Computed values

Q: What does HSE give for F$_{i}$-Li$_{Ga}$ in wurtzite GaN (charge -2, spin 1/2, about Cs symmetry, nucleus: Ga with 4 N at 1.95 to 1.97 Å, 2.66 Å from the atom with the most spin)?
A: The quadrupole coupling eQVzz/h of ⁶⁹Ga is 6.73 MHz, the field-gradient asymmetry η is 0.52, the net spin on the atom (in its Voronoi cell) is 0.000 electrons, the net s spin on the atom (in its PAW sphere) is -0.002 electrons, the net p spin on the atom (in its PAW sphere) is -0.004 electrons and the net d spin on the atom (in its PAW sphere) is 0.003 electrons.